Compound, Symmetry, Theory, net magnetization [μB/atom]
C₈H₂₄F₆N₇NiP, P-1, r2SCAN+rVV10, 0.00
Cs₂Cu₂Si₈O₁₉, P2₁/m, r²SCAN, 0.00
potassium actinium plutonium oxide K₃AcPu₂O₉, P3m1, r²SCAN, 0.13
lithium lead chromium chloride LiPbCrCl₆, P-31c, r2SCAN+U, 0.00
NiSeCl, Pmmn, r2SCAN+rVV10, 0.00
barium uranium neptunium oxide Ba₃U₂NpO₉, C2/m, r2SCAN+U, 0.00
rubidium sodium osmium oxide Rb₃NaOs₂O₈, P-3m1, r²SCAN, 0.00
plutonium rhenium boride PuReB₄, Pbam, r²SCAN, 0.00